1. HfZrO4 (Pc, no. 7), fluorine at the oxygen position complexed with nitrogen at the oxygen position, polar orthorhombic phase, Hf and Zr in alternate (001) planes, charge 0, on the O site with 2 Zr at 2.04 to 2.16 Å and 1 Hf at 2.13 Å and the O site with 2 Hf at 2.12 to 2.24 Å and 2 Zr at 2.15 to 2.26 Å: r²SCAN average Bader charge of 2 O atoms 3.1 Å from the defect center -1.33 e, Bader partial charge q on one hafnium atom lying 3.2 Å from the defect center 2.62 e, Bader partial charge q on one oxygen atom lying 3.2 Å from the defect center -1.33 e, Bader partial charge q on one zirconium atom lying 3.4 Å from the defect center 2.68 e, Bader partial charge q on one oxygen atom lying 3.5 Å from the defect center -1.32 e, Bader partial charge q on one oxygen atom lying 3.8 Å from the defect center -1.34 e